First-principles data

Within GGA-PBE, Ti5Al2C3 (R-3m) is found to have a density of states N(E) averaged over approximately E$_{F}$ ± 0.2 eV of 0.331 states/eV per atom. nickeline (NiAs) (P6$_{3}$/mmc) (under 15 GPa pressure) was studied in GGA-PBEsol, where its density of states N(E) averaged over approximately E$_{F}$ ± 0.2 eV equals 0.462 states/eV per atom, its average v$_{F}$ equals 6.090 10⁵ m/s and its melting point equals 1358 K. When NiAs (P63/mmc) at ambient pressure is measured, the melting point is 1241 K. Within GGA-PBEsol, a free-standing 2D crystal of Ti$_{2}$Sn$_{2}$S$_{7}$Se (uniaxial strain of +3.2% parallel to the shortest primitive vector) is found to have a density of states N(E) averaged over approximately E$_{F}$ ± 0.2 eV of 0.150 states/eV per atom and a uniaxial stress (tension positive) of 1.855 N/m. Within GGA-PBEsol, TiCuAl (I4mm) (using the NiCuAl cell parameters) is found to have a density of states N(E) averaged over approximately E$_{F}$ ± 0.2 eV of 0.663 states/eV per atom, an average v$_{F}$ of 3.001 10⁵ m/s, a Hill shear modulus of 49.02 GPa, a VRH Young's modulus of 138.4 GPa, a second-order elastic constant C$_{11}$ of 257.7 GPa and a second-order elastic constant C$_{12}$ of 252.4 GPa.